Within DFT (PBE), hafnium titanium silicide (HfTi2Si2) in I4/mmm (ε_biax = +1.2% in the (110) plane) is found to have a volume of 17 Å³ per atom. Within MACE-MPA-0 (machine-learned potential), the Mn-Fe-Pt-Ni compound MnFePtNi5 in Imma is found to have a transverse speed of sound in a polycrystal of 3.107 km/s and an elastic Debye temperature of 450.8 K.